Formula & Symmetry & Case & Functional & Remark & sum of C atomic spin populations [electrons] & sum of Mg atomic spin populations [electrons] & sum of Si atomic spin populations [electrons] & sum of Ti atomic spin populations [electrons] \\
\hline
4H-silicon carbide & P6$_3$mc & magnesium–titanium complex (MgSi–TiSi), 4H, charge state 0, S = 1, kk configuration on the Si sublattice, approx. C1 symmetry & DD-PBE0 on HSE06 geometries & the ground state is unsure & 1.78 & 0.10 & 0.08 & 0.04 \\